DFT results

- hydroxylated monoclinic HfO2(-111), with 2.3 terminal OH and 2.3 bridging OH per nm², C atom (in C4H11HfN2; bonded to 2 H, N and Hf) of the adsorbed product of the step O-Hf(NMe2)3* → O-Hf(NMe2)(NMeCH2)* + HNMe2 (earlier: Hf(NMe2)4 binds at O-H and loses NMe2 as HNMe2), coverage 0.76 per nm²: r2SCAN+rVV10 (remark: the product may have lower forms) bond length C-H 1.09 Å, bond length C-N 1.48 Å, bond length C-Hf 2.22 Å, height above the adsorbate-free surface's top heavy atom 1.6 Å
- low-cristobalite SiO2 (101) facet carrying trimethylsilyloxy groups at 2.4/nm² and OH at 2.4/nm², C atom (bonded to H, O and 2 C) of intact adsorbed AlMe2(OiPr), coverage 0.61 per nm²: r2SCAN+rVV10 (remark: one of several forms of this termination) bond length C-H 1.10 Å, bond length C-O 1.41 Å, bond length C-C 1.52 Å, height above the adsorbate-free surface's top heavy atom -0.1 Å
- (2×2)-O/Ru(0001) (0.25 ML, hcp hollow), C atom (bonded to H and 2 C, and to Ru of the surface; C-C 1.42 to 1.46 Å, C-surface Ru 2.36 Å) of intact adsorbed thiophene, coverage 0.99 per nm²: r2SCAN+rVV10 (remark: partly dissociated, with a bond stretched by over 18%; a bond of the surface opens) bond length C-H 1.09 Å, height above the adsorbate-free surface's top heavy atom 0.9 Å
- hydroxylated α-Al2O3 (0001) facet with bridge-bonded OH at a surface concentration of 15.3/nm², C atom (in C2H6AlO3; bonded to 3 H and Al) of the adsorbed product of the step O-AlMe2* + O3 → O-AlMe(CH2-OOOH)* (earlier: AlMe3 monomer binds at O-H and loses Me as CH4), coverage 0.73 per nm²: r2SCAN+rVV10 (remark: the product may have lower forms) bond length C-H 1.10 Å, bond length C-Al 1.99 Å, height above the adsorbate-free surface's top heavy atom 2.7 Å